Calculated properties

## Ge2TeSeS5 [Cm]
rev-vdW-DF2 results
atomic volume: 22.2 Å^3/atom

## trigonal HfN$_6$Ti$_4$Zr [P3m1, no. 156], C substituting for N (site 2 of 6), 1 in 24
HSE06 results
ΔE$_{sub}$: 1.26 eV

## rhombohedral FeLa$_2$LiO$_6$ [R-3, no. 148], Bi substituting for Li, 1 in 4
PBEsol results
remark: not the ground state
calculated energy separation between the highest filled and lowest empty states: 0.000 eV

## Ba2Ag3In6 [P31m], neutral In-on-Ba antisite, 33-atom cell, from the pure elements
BEEF-vdW results
remark: doubtful: it includes the strain energy of another functional's geometry
formation enthalpy: 1.96 eV

## rhombohedral AlCu$_3$Ni(11-20) [R3m, no. 160], 7.8 Å film
r²SCAN results
magnetic moment: 0.09 μ_B/atom

## tetragonal Co$_2$Ti$_3$W [P4/mmm, no. 123]
r²SCAN results
lattice constant a: 3.043 angstrom
c-axis lattice parameter: 9.035 angstrom
density: 8.841 g/cm3
nearest-neighbor distance averaged over all atoms: 2.607 angstrom
avg. distance from Ti to its 8 NNs: 2.627 angstrom

## GeO$_4$Ti, (100) slab, about 9 Å thick (on the ordered crystal's own axes)
HSE06 results
VBM depth below vacuum: 8.04 eV

## monoclinic SSeSn [C2/c, no. 15], atomically thin sheet, 1 layer
rVV10 results
cleavage energy E$_{cl}$: 0.37 J/m²